Task: estimate the hybrid DFT (HSE06) result for the As interstitial (As_{i}) in rutile magnesium difluoride (remark: a lower state may be missing; this method missed its lab check on levels).
Answer: emission width at 300 K (electron capture at charge +2) 0.89 eV

Q: What does RPBE//rev-vdW-DF2 give for the surface reaction CHCHCHCCH(a) → CHCHCHC(a) + CH(a) on NiSi(010) terminated by both Ni and Si atoms (cell with b < a < c) (remark: not checked against measurements; the surface itself rearranges)?
A: The reaction energy (each species adsorbed separately) is -0.29 eV.